Simulation summary

| Crystal | Case | Functional | Remark | Electron affinity (EA) [eV] |
|---|---|---|---|---|
| PbBrI | 2D sheet | DFT-PBE | doubtful | 4.2 |
| GeSb₂Se₂Te₂ | 2D sheet, +0.75% biaxial strain in its plane | DFT-PBE | doubtful | 5.4 |
| Ga₄Te₂SeS | 2D sheet, +2% uniaxial strain along a shortest lattice vector, other dimensions held | HSE06@PBE | doubtful | 3.9 |
| Bi₃SbTe₆ | 2D sheet, -3% biaxial strain in its plane | PBE+D3(BJ) | doubtful | 3.0 |
| W₄Se₇S | 2D sheet | DFT-r2SCAN | doubtful | 3.6 |
| aluminium nitride | 2D sheet, +1.6% uniaxial strain along a shortest lattice vector, other dimensions held | DFT-PBE | - | 2.5 |
| chromium thiobromide | 2D sheet, +2.4% uniaxial strain in its plane, at right angles to a shortest lattice vector | MS2 | - | 5.2 |
| Mo₃S₄Se₂ | 2D sheet, +0.5% biaxial strain in its plane | DFT (LDA) | doubtful | 4.5 |
| Bi₂Sb₂Se₃Te₃ | 2D sheet | DFT-PBE | doubtful | 4.9 |
| Bi₂OTe₂ | 2D sheet | DFT-PBE | - | 4.5 |
| Ge2SSe | sheet, +2% uniaxial strain along a shortest lattice vector | DFT-HSE06 | - | 3.2 |
| platinic oxide | 2D sheet | DFT-PBE | - | 5.6 |